* zinc blende GaP (space group F-43m), (110) surface plane, 9.7 Å slab: r2SCAN electron affinity χ 4.3 eV [measured: electron affinity = 3.45 eV (single crystal, (110) face, cleaved surface, approximate preliminary value, photoemission)]
* SnSiO4 (space group P-421m), (100) surface plane, 9.1 Å slab: LDA (remark: doubtful: it includes the strain energy of another functional's geometry) surface energy 1.4 J m⁻²